Computed values

## HfCl2(NH2)⁺ → Cl⁺ + HfCl(NH2) in the gas phase
ωB97M-V//ωB97X-D3(BJ) results
remark: not checked against measurements; the spin-orbit correction may lower a closed shell slightly too much
energy of dissociation at 0 K: 11.03 eV

## the gas-phase dissociation AlH(NiPr2)⁺ → Al(NiPr2)⁺ + H
ωB97M-V//ωB97X-D3(BJ) results
remark: not checked against measurements
energy of dissociation at 0 K: 3.39 eV

## unimolecular decomposition of the isolated AuCl(PH3) cation to AuCl + PH3⁺
ωB97M-V//ωB97X-D3(BJ) results
remark: not checked against measurements
energy of dissociation at 0 K: 2.62 eV

## the gas-phase dissociation XeF2⁺ → XeF + F⁺
ωB97M-V//ωB97X-D3(BJ) results
remark: not checked against measurements
energy of dissociation at 0 K: 7.36 eV